[DD-PBE0 on HSE06 geometries] monoclinic HfO2, nearest-neighbor Al_Hf–La_Hf pair, charge -1, spin 1/2, about C1 symmetry, nucleus: Hf with 7 O at 2.02 to 2.32 Å, 2.13 Å from the atom with the most spin (remark: this charge is never the stable one): net spin on the atom (in its Voronoi cell) = -0.016 electrons
[HSE06] zinc-blende GaAs, nearest-neighbor Sn_Ga–H_i pair, charge +1, spin 1/2, about C3v symmetry, nucleus: Ga with 4 As at 2.45 to 2.47 Å, 4.09 Å from the atom with the most spin, mean of 3 alike (remark: this charge is never the stable one): net spin on the atom (in its Voronoi cell) = 0.018 electrons, net s spin on the atom (in its PAW sphere) = 0.002 electrons, net p spin on the atom (in its PAW sphere) = 0.011 electrons, net d spin on the atom (in its PAW sphere) = 0.004 electrons
[DD-PBE0 on HSE06 geometries] bixbyite Y2O3, nearest-neighbor Al_Y–Ge_Y pair, charge 0, spin 1/2, on the Y site with 6 O at a mean 2.28 Å and the Y site with 6 O at a mean 2.28 Å, about C1 symmetry, nucleus: Y with 6 O at 2.25 to 2.37 Å, 3.79 Å from the atom with the most spin (remark: this charge is never the stable one): net spin on the atom (in its Voronoi cell) = 0.006 electrons
[HSE06] HfZrO4 (Pc, #7), nearest-neighbor Mg_Hf–Sr_Hf pair, polar orthorhombic phase, Hf and Zr in alternate (001) planes, charge -1, spin 1/2, about C1 symmetry, nucleus: Hf with 7 O at 2.05 to 2.27 Å, 4.56 Å from the atom with the most spin (remark: this charge is never the stable one): net spin on the atom (in its Voronoi cell) = 0.000 electrons